First-principles data

La3Y2 (space group R-3m, rhombohedral) | PET-OMAD-S (machine-learned potential) | lowest Γ-point phonon frequency excluding acoustic modes (imaginary reported as negative): -38.80 cm-1
Ir3Sc4 (space group R-3m, rhombohedral) | PET-OMat-S (machine-learned potential) | lowest Γ-point phonon frequency excluding acoustic modes (imaginary reported as negative): 82.43 cm-1
AsCdSbSn (space group R3m, rhombohedral) | PET-OMat-S (machine-learned potential) | lowest Γ-point phonon frequency excluding acoustic modes (imaginary reported as negative): 33.69 cm-1
CsH3Na2 (space group Immm, orthorhombic) | SevenNet-l3i5 (machine-learned potential) | lowest Γ-point phonon frequency excluding acoustic modes (imaginary reported as negative): 61.32 cm-1